DFT-PBE gives the Sc2TiSiO7 (010) surface in Cm (13.0 Å film) an electron affinity of 2.5 eV.
DFT-r2SCAN gives YSc3InN5 in I4mm a stiffness matrix element C13 of 115.9 GPa, a stiffness matrix element C33 of 353.3 GPa and a stiffness matrix element C44 of 144.8 GPa.
DFT-PBE predicts that the Ru3Rh (001) surface in Cmcm (8.6 Å film) has a surface energy γ of 2.5 J/m2.
DFT-PBE gives the (100) surface of PtNiSi2 in Pmn21 (7.0 Å film) a surface energy γ of 1.6 J/m2.
DFT-PBEsol predicts that an aluminum-for-boron substitution in a sheet of BAs (1 in 16) has a theoretical largest Eg near the Fermi energy of 1.077 eV and a theoretical highest occupied to lowest unoccupied eigenvalue gap of 1.077 eV.
DFT-PBE gives the NbMoN2 (11-20) surface in P3m1 (4.4 Å film) a theoretical band-gap energy of 0.0 eV.
DFT-PBEsol gives a neutral missing scandium atom in thortveitite (Sc2Si2O7) (33-atom cell, from the pure elements) an E_f of 14.4 eV.
DFT-r2SCAN predicts that a two-dimensional structure of ordered VCl1.5Br1.5 has a theoretical band-gap energy of 0.0 eV.